Computed values

crystal; space group; system; functional; result
Fe7Ni; P4/mmm, No. 123; -; PBE; "mean density of states in a window of roughly ±0.2 eV centred on E_F 1.101 states/eV per atom; spin polarization ratio near the Fermi energy -17.42 %; largest atomic spin magnetic moment 2.686 μB"
Au3KS2; C2/m, No. 12; uniaxially strained by +0.75% along [001]; PBE0@PBE; computed bandgap 2.76 eV
ordered Hf0.5Zr0.5O2; Pc, No. 7; -; HSE06; computed bandgap 5.61 eV
SrCa2F6; P-3m1; -; PBEsol; average volume per atom 14.2 A^3/atom
SrZrPd4Ga4; P4mm; -4.5% biaxial strain in the (001) plane; PBE; average volume per atom 18.4 A^3/atom
Ca3SiO; Imma; -2% biaxial strain in the (001) plane; PET-OMAD-S (machine-learned potential); "E_strain 7.406 meV/atom; mean in-plane stress (negative in compression) -3.010 GPa"
BeN2V; P63/mmc, No. 194; keeping the BeMnN2 lattice; PBEsol; mean density of states in a window of roughly ±0.2 eV centred on E_F 0.604 states/eV per atom
fluorite-type nickel disilicide; -; -; PBE; "mean density of states in a window of roughly ±0.2 eV centred on E_F 0.298 states/eV per atom; average Fermi velocity 6.909 10⁵ m/s; Voigt–Reuss–Hill shear modulus 47.19 GPa; VRH Young's modulus 127.6 GPa; elastic stiffness constant C11 178.8 GPa; elastic stiffness constant C12 125.7 GPa"